DFT results

r2SCAN+rVV10 predicts that the reaction O-[C4H12NSi]* + Mo(NtBu)2(NMe2)2 → O-Mo(NtBu)2(NMe2)* + [C4H12NSi]NMe2 (Mo(NtBu)2(NMe2)2 = bis(tert-butylimido)bis(dimethylamido)molybdenum) at a full inhibitor layer of bis(dimethylamino)dimethylsilane (bound by SiMe2(NMe2)2 + H* → SiC4H12N* + C2H7N; 2.1 per nm²), less one molecule per cell, on amorphous SiO2 with 4.1 OH per nm² (1.45 nm² cell) (remark: not checked against measurements; one patch of a glass that a learned potential made; the reference layer relaxed to a lower form; the slab has a lower form) has a transition-state energy referenced to the reactants at infinite separation of 0.70 eV, an activation barrier relative to the adsorbed state of 1.59 eV, a reaction energy from the separated reactants to the adsorbed products of -0.42 eV and a reaction energy to the fully separated products, referenced to the separated reactants of 0.49 eV.